crystal  space group  theory  mean Zr-site bond distance (CN = 2) [Å]
Ta5ZrC3Si3  Cm, monoclinic  GGA-PBEsol  2.220